compound, symmetry, case, method, remark, result
In2PBi, I-42d, "As_Bi defect, 1 of 8 replaced", vdW-DF-C09, doubtful: it includes the strain energy of another functional's geometry, ΔE_sub -0.4 eV
AuInO2, R-3m, "neutral Au interstitial, 28-atom cell, from the pure elements", MACE-MPA-0 (machine-learned potential), -, formation energy E_f 2.4 eV
4H hexagonal Ag, -, -, r2SCAN+SOC, -, average DOS within approximately ±0.4 eV of the Fermi level 0.268 states/eV per atom
LaAuGa2, R-3m, "In_Ga defect, 1 of 16 replaced", DFT (r2SCAN), -, ΔE_sub 0.4 eV